First-principles data

scalar-relativistic Hartree-Fock gives an isolated system of one neutral sodium atom and one neutral thallium atom (lowest-energy state found, zero impact parameter, as a function of c.m. collision energy) (remark: not checked against measurements; lacks spin-orbit coupling, which matters here) a distance of closest approach (at 1 eV) of 2.334 Å, a distance of closest approach (at 3 eV) of 2.021 Å, a distance of closest approach (at 10 eV) of 1.639 Å, a distance of closest approach (at 30 eV) of 1.334 Å and a distance of closest approach (at 100 eV) of 1.043 Å. scalar-relativistic PBE0 gives an isolated system of one neutral antimony atom and one neutral cesium atom (lowest-energy state found, zero impact parameter, as a function of c.m. collision energy) (remark: not checked against measurements) a distance of closest approach (at 1000 eV) of 0.747 Å and a distance of closest approach (at 3000 eV) of 0.536 Å. scalar-relativistic PBE0 gives an isolated system of one neutral hydrogen atom and one neutral sodium atom (lowest-energy state found, zero impact parameter, as a function of c.m. collision energy) (remark: not checked against measurements) a distance of closest approach (at 1000 eV) of 0.0943 Å. scalar-relativistic r²SCAN predicts that an isolated system of one neutral helium atom and one neutral tin atom (lowest-energy state found, zero impact parameter, as a function of c.m. collision energy) (remark: not checked against measurements) has a distance of closest approach (at 1000 eV) of 0.2832 Å and a distance of closest approach (at 3000 eV) of 0.1605 Å. scalar-relativistic ωB97M-V gives an isolated pair of neutral Te and Os atoms (lowest electronic state found, head-on collision, by centre-of-mass energy) (remark: not checked against measurements; lacks spin-orbit coupling, which matters here) a distance of closest approach (at 1 eV) of 1.959 Å, a distance of closest approach (at 3 eV) of 1.887 Å, a distance of closest approach (at 10 eV) of 1.733 Å, a distance of closest approach (at 30 eV) of 1.528 Å and a distance of closest approach (at 100 eV) of 1.264 Å. scalar-relativistic ωB97M-V gives an isolated system of one neutral copper atom and one neutral ruthenium atom (lowest-energy state found, zero impact parameter, as a function of c.m. collision energy) (remark: not checked against measurements) a distance of closest approach (at 1 eV) of 1.820 Å, a distance of closest approach (at 3 eV) of 1.714 Å, a distance of closest approach (at 10 eV) of 1.521 Å, a distance of closest approach (at 30 eV) of 1.293 Å, a distance of closest approach (at 100 eV) of 1.041 Å and a distance of closest approach (at 300 eV) of 0.817 Å. scalar-relativistic ωB97M-V gives an isolated system of one neutral neon atom and one neutral chlorine atom (lowest-energy state found, zero impact parameter, as a function of c.m. collision energy) (remark: not checked against measurements) a distance of closest approach (at 1 eV) of 1.973 Å, a distance of closest approach (at 3 eV) of 1.696 Å, a distance of closest approach (at 10 eV) of 1.367 Å, a distance of closest approach (at 30 eV) of 1.052 Å, a distance of closest approach (at 100 eV) of 0.784 Å and a distance of closest approach (at 300 eV) of 0.582 Å. scalar-relativistic CCSD(T) predicts that an isolated system of one neutral boron atom and one neutral cesium atom (lowest-energy state found, zero impact parameter, as a function of c.m. collision energy) (remark: not checked against measurements) has a distance of closest approach (at 1 eV) of 2.013 Å, a distance of closest approach (at 3 eV) of 1.796 Å, a distance of closest approach (at 10 eV) of 1.487 Å, a distance of closest approach (at 30 eV) of 1.208 Å, a distance of closest approach (at 100 eV) of 0.901 Å and a distance of closest approach (at 300 eV) of 0.640 Å. scalar-relativistic PBE0 gives an isolated system of one neutral hydrogen atom and one neutral arsenic atom (lowest-energy state found, zero impact parameter, as a function of c.m. collision energy) (remark: not checked against measurements) a distance of closest approach (at 1 eV) of 1.074 Å, a distance of closest approach (at 3 eV) of 1.007 Å, a distance of closest approach (at 10 eV) of 0.865 Å, a distance of closest approach (at 30 eV) of 0.681 Å, a distance of closest approach (at 100 eV) of 0.4544 Å and a distance of closest approach (at 300 eV) of 0.2919 Å. scalar-relativistic CCSD(T) predicts that an isolated system of one neutral calcium atom and one neutral ruthenium atom (lowest-energy state found, zero impact parameter, as a function of c.m. collision energy) (remark: not checked against measurements) has a distance of closest approach (at 1000 eV) of 0.578 Å and a distance of closest approach (at 3000 eV) of 0.3955 Å. scalar-relativistic ωB97M-V gives an isolated system of one neutral arsenic atom and one neutral tungsten atom (lowest-energy state found, zero impact parameter, as a function of c.m. collision energy) (remark: not checked against measurements) a distance of closest approach (at 300 eV) of 0.899 Å, a distance of closest approach (at 1000 eV) of 0.669 Å and a distance of closest approach (at 3000 eV) of 0.4942 Å. scalar-relativistic MP2 predicts that an isolated system of one neutral rhodium atom and one neutral cesium atom (lowest-energy state found, zero impact parameter, as a function of c.m. collision energy) (remark: not checked against measurements) has a distance of closest approach (at 30 eV) of 1.460 Å, a distance of closest approach (at 100 eV) of 1.214 Å, a distance of closest approach (at 1000 eV) of 0.721 Å and a distance of closest approach (at 3000 eV) of 0.521 Å. scalar-relativistic Hartree-Fock predicts that an isolated pair of neutral P and Bi atoms (lowest electronic state found, head-on collision, by centre-of-mass energy) (remark: not checked against measurements) has a distance of closest approach (at 300 eV) of 0.856 Å, a distance of closest approach (at 1000 eV) of 0.610 Å and a distance of closest approach (at 3000 eV) of 0.4228 Å. scalar-relativistic ωB97M-V predicts that an isolated pair of neutral Se and La atoms (lowest electronic state found, head-on collision, by centre-of-mass energy) (remark: not checked against measurements) has a distance of closest approach (at 1 eV) of 1.915 Å, a distance of closest approach (at 3 eV) of 1.857 Å, a distance of closest approach (at 10 eV) of 1.715 Å, a distance of closest approach (at 30 eV) of 1.505 Å, a distance of closest approach (at 100 eV) of 1.210 Å and a distance of closest approach (at 300 eV) of 0.933 Å. scalar-relativistic ωB97M-V predicts that an isolated pair of neutral Br and Sb atoms (lowest electronic state found, head-on collision, by centre-of-mass energy) (remark: not checked against measurements) has a distance of closest approach (at 1 eV) of 1.957 Å, a distance of closest approach (at 3 eV) of 1.875 Å, a distance of closest approach (at 10 eV) of 1.704 Å, a distance of closest approach (at 30 eV) of 1.477 Å, a distance of closest approach (at 100 eV) of 1.181 Å and a distance of closest approach (at 300 eV) of 0.924 Å. scalar-relativistic r²SCAN gives an isolated system of one neutral tungsten atom and one neutral thallium atom (lowest-energy state found, zero impact parameter, as a function of c.m. collision energy) (remark: not checked against measurements; lacks spin-orbit coupling, which matters here) a distance of closest approach (at 1 eV) of 2.204 Å, a distance of closest approach (at 3 eV) of 2.068 Å, a distance of closest approach (at 10 eV) of 1.835 Å, a distance of closest approach (at 30 eV) of 1.578 Å and a distance of closest approach (at 100 eV) of 1.283 Å.